First-principles data

tetragonal LuScCu<sub>4</sub>O<sub>8</sub> (space group I-4)
functional: vdW-DF2
remark: doubtful: it includes the strain energy of another functional's geometry
ΔH<sub>mix</sub> relative to ScCu<sub>2</sub>O<sub>4</sub> (I41/a) and LuCu<sub>2</sub>O<sub>4</sub> (I41/a): 1.514 meV atom⁻¹

SrPtTe (space group I41md), on the lattice of BaPtTe
functional: DFT-r2SCAN
softest optical mode frequency at q = 0 (negative if unstable): 21.34 cm-1

MgAg2Al2 (space group C2/m)
functional: DFT-PBEsol
remark: without LO-TO splitting
ω<sub>max</sub>(Γ): 341 cm-1

tetragonal Na<sub>2</sub>MgGeTe<sub>4</sub> (space group I-42m)
functional: DFT-r2SCAN
remark: without LO-TO splitting
ω<sub>max</sub>(Γ): 267 cm-1

monoclinic TaNb<sub>3</sub>As<sub>2</sub>P<sub>2</sub> (space group Cm), biaxially strained by -2.4% in the (001) plane
functional: DFT-r2SCAN
remark: without LO-TO splitting
ω<sub>max</sub>(Γ): 403 cm-1

CsLiGeF6 (space group P312)
functional: DFT-r2SCAN
remark: doubtful
hole conductivity effective mass (directional harmonic mean): 3.519 mₑ

Sn3PtS7Te (space group R3m)
functional: r2SCAN+rVV10
enthalpy of formation: -0.5 eV/atom

trigonal Sr<sub>2</sub>CaS<sub>3</sub> (space group P-3m1)
functional: SCAN
calculated E<sub>g</sub>: 2.8 eV

monoclinic SnGe<sub>4</sub>O<sub>9</sub> (space group C2)
functional: AM05
calculated E<sub>g</sub>: 3.3 eV

rhombohedral CaIn<sub>4</sub>Sb<sub>2</sub> (space group R-3m)
functional: DFT-PBEsol
enthalpy of formation: -0.2 eV/atom

tetragonal Sr<sub>2</sub>InO<sub>3</sub>H (space group I4mm)
functional: r2SCAN+D3(BJ)
hole conductivity effective mass (directional harmonic mean): 0.714 mₑ

monoclinic TiNbRu<sub>2</sub> (space group C2/m)
functional: DFT-HSE06
density of electronic states g(E) within roughly 0.4 eV on either side of the Fermi level: 0.709 states/eV per atom